DFT results

CaMg2P2 (I4/mmm, #139) by r²SCAN => hole effective mass (harmonic mean over directions) 0.452 m_0
ScHf2VC4 (P2/m, #10), in the ScHf2TaC4 lattice by BEEF-vdW => mean density of states in a window of roughly ±0.2 eV centred on EF 0.210 states/eV per atom
MgCd2SSe2 (Cmc21, #36) by LDA (remark: doubtful: it includes the strain energy of another functional's geometry) => formation enthalpy -0.83 eV/atom
PdPt2SbTe (P21/m, #11) by PET-OMat-S (machine-learned potential) => cell volume per atom 21.0 Å^3/atom